Simulation summary

DFT-r2SCAN run on hexagonal Cu6GeWS8 (P63mc) finished: S 3p orbital occupancy per atom = 4.7, mean energy of the filled sulfur 3p states measured from the valence band edge = -4.13 eV
r²SCAN+rVV10 run on monoclinic Ni2VTeSe2 (P21/m) finished: magnetic moment per atom = 0.00 μB/atom
DFT-r2SCAN run on tetragonal Li2TlInS4 (I-4) finished: S 3p orbital occupancy per atom = 4.8, mean energy of the filled sulfur 3p states measured from the valence band edge = -1.51 eV
DFT-r2SCAN run on monoclinic K2Na3P3O10 (C2/c) finished: electron density-of-states effective mass = 0.56 m_e, Nc at 300 K = 1.1e+19 per cm³, CB1–CB2 separation = 0.22 eV, mh* = 3.2 m_e, density-of-states mass md* for holes = 4.5 m_e, effective density of states in the valence band at 300 K = 2.4e+20 per cm³
DFT-r2SCAN run on monoclinic Sc3CuGe3 (C2/m) finished: shortest Cu–Ge bond length = 2.38 Å, dNN(Ge–Ge) = 2.56 Å, shortest Sc–Ge bond length = 2.74 Å
DFT-r2SCAN run on tetragonal ScCuAg (P4/nmm) finished: average atomic basin volume of scandium from Bader analysis = 11.0 Å3, average atomic basin volume of copper from Bader analysis = 17.9 Å3, average atomic basin volume of silver from Bader analysis = 21.3 Å3
DFT-r2SCAN run on orthorhombic Co6ZnAl5 (Cmmm) finished: shortest Co–Al bond length = 2.43 Å, shortest Co–Zn bond length = 2.46 Å
DFT-HSE06 run on cubic MoSI (F-43m) finished: calculated minimum direct band gap = 1.89 eV, calculated band gap including spin-orbit coupling = 1.66 eV, calculated lowest direct energy gap with spin–orbit effects = 1.83 eV
DFT-r2SCAN run on SrMg2In (P4/nmm) finished: average volume per atom = 30.0 Å³/atom
DFT-r2SCAN run on Zr3MnRh2 (Cmmm) finished: Zr 4d orbital occupancy per atom = 3.0, zirconium 4d band centre (filled states only, Fermi level at zero) = -2.59 eV, Mn 3d orbital occupancy per atom = 5.7, manganese 3d band centre (filled states only, Fermi level at zero) = -2.52 eV, Rh 4d orbital occupancy per atom = 8.3, rhodium 4d band centre (filled states only, Fermi level at zero) = -3.21 eV
DFT-r2SCAN run on hexagonal Sr2Pt7Ga12 (P-6) finished: density of electronic states at εF = 0.27 per eV per atom
r²SCAN+U+rVV10 run on monoclinic V2IBr3 (C2/m) finished: electron effective mass m* (in-plane) = 1.7 m_e, electron density-of-states effective mass = 4.7 m_e, Nc at 300 K = 2.5e+20 per cm³, energy separation to the next conduction band of the same spin = 0.03 eV, mh* = 5.8 m_e, effective hole mass in the layer plane = 4.0 m_e
DFT-r2SCAN run on monoclinic K2AgF5 (C2/c) finished: average volume per atom = 17.7 Å³/atom
DFT-r2SCAN run on tetragonal Mg4AgAu5 (P4/mmm) finished: modulus of rigidity (G) = 28.0 GPa, E-modulus = 76.7 GPa, Poisson's ratio = 0.37, calculated density = 11.3 g/cm3, bulk modulus = 97.4 GPa, A^U = 5.2
DFT-r2SCAN run on monoclinic Na4Tl3AgO8 (C2/m) finished: average net Bader charge per Na atom = 0.87 e, average net Bader charge per Tl atom = 1.50 e, average net Bader charge per Ag atom = 1.14 e, average net Bader charge per O atom = -1.14 e
DFT-r2SCAN run on tetragonal CoNi3 (I4/mmm) finished: CIELAB lightness = 86, CIELAB a* (+ red, − green) = 0.00, CIE b* = 0.00, CIELAB chroma = 0.00
r²SCAN+U+rVV10 run on triclinic MgNiCo5O12 (P1) finished: density-of-states mass md* for holes = 14 m_e, effective density of states in the valence band at 300 K = 1.4e+21 per cm³, separation of the two highest valence bands in the VBM spin channel = 0.01 eV
r²SCAN+U+rVV10 run on Cs4FeSbCl12 (P4/mmm) finished: Vzz(Sb) = -0.67 ×10²¹ V/m², (Vxx − Vyy)/Vzz at the Sb site = 0.00, unsigned quadrupole coupling constant (QCC) of Sb = 8.84 MHz, highest Sb NQR frequency = 2.65 MHz
DFT-r2SCAN run on Rb2CrBr6 (Fm-3m) finished: average chromium spin moment with its induced spin polarisation included = 2.64 μB
DFT-r2SCAN run on tetragonal LaRhPdGa2 (I-4m2) finished: density of electronic states at εF = 0.60 per eV per atom
r²SCAN+rVV10 run on triclinic C16H20FeLiN (P-1) finished: electron effective mass = 12.00 m_e
r²SCAN shifted to the HSE06 gap run on hexagonal potassium hexafluorogermanate (P63mc) finished: direct optical absorption onset E_onset at 1 μm⁻¹ = 9.27 eV, calculated absorption threshold measured from the band-gap energy = 0.48 eV, direct optical absorption onset E_onset at 10 μm⁻¹ = 9.58 eV, direct optical absorption coefficient α at λ = 589 nm = 0.00 per μm, η_max of an ideal 0.5 μm thick solar cell (direct transitions only) = 0.0 %
DFT-r2SCAN run on tetragonal Ti2MoFe5B2 (P4/mbm) finished: unsigned quadrupole coupling constant (QCC) of Mo = 1.72 MHz, highest Mo NQR frequency = 0.516 MHz, Vzz(B) = -0.10 ×10²¹ V/m², (Vxx − Vyy)/Vzz at the B site = 0.08, unsigned quadrupole coupling constant (QCC) of B = 0.097 MHz, highest B NQR frequency = 0.048 MHz
r²SCAN+rVV10 run on rhombohedral AuTl5Sb2 (R-3m) finished: density of states at the Fermi energy including spin-orbit interaction = 0.42 per eV per atom
r²SCAN+rVV10 run on orthorhombic CuInNpSe3 (Cmcm) finished: average volume per atom = 25.2 Å³/atom
r²SCAN+U run on triclinic LiFe(AsO4)(OH) (P-1) finished: Fe 3d orbital occupancy per atom = 5.6, mean energy of the filled iron 3d states measured from the valence band edge = -5.51 eV, H 1s orbital occupancy per atom = 0.3, mean energy of the filled hydrogen 1s states measured from the valence band edge = -5.47 eV, As 4s orbital occupancy per atom = 0.5, mean energy of the filled arsenic 4s states measured from the valence band edge = -8.59 eV
r²SCAN + SOC run on Li4PbMnO6 (C2) finished: magnetic anisotropy energy density = 0.075 MJ/m³, magnetocrystalline anisotropy energy = 0.054 meV per magnetic atom
DFT-r2SCAN run on rhombohedral Bi3O3(AsO4) (R3m) finished: energy above the convex hull = 57 meV per atom, atomization energy per atom = 4.01 eV per atom, calculated density = 7.92 g/cm3, ΔEf with SOC = -1.191 eV per atom
DFT-r2SCAN run on tetragonal La4In (I4/m) finished: intraband plasma frequency = 3.21 eV, rms Fermi velocity ⟨v_F²⟩^(1/2) = 3.35 ×10⁵ m/s, resistivity–mean free path product (ρλ) = 17.3 ×10⁻¹⁶ Ω m², minimum unscreened plasma frequency = 2.83 eV, largest intraband plasma frequency = 3.85 eV, resistivity–mean free path product along the best axis = 12.3 ×10⁻¹⁶ Ω m²
r²SCAN+U run on rhombohedral tricobalt tellurate (R3) finished: ratio of bulk modulus to shear modulus = 2.69, longitudinal sound velocity = 6.43 km s⁻¹, speed of sound (transverse waves) = 3.21 km s⁻¹, Debye velocity = 3.60 km s⁻¹, θ_Debye = 484 K, κ_min = 1.5 W/m·K
DFT-r2SCAN run on θ-CuGa2 (P4/mmm) (remark: metallic, and in good metals electrons carry most of the heat) finished: ratio of bulk modulus to shear modulus = 2.00, longitudinal sound velocity = 4.64 km s⁻¹, speed of sound (transverse waves) = 2.54 km s⁻¹, Debye velocity = 2.83 km s⁻¹, θ_Debye = 340 K, κ_min = 0.88 W/m·K
r²SCAN+rVV10 run on trigonal MgSb4Se7 (P-3m1) finished: shortest Mg–Se bond length = 2.75 Å, shortest Sb–Se bond length = 2.77 Å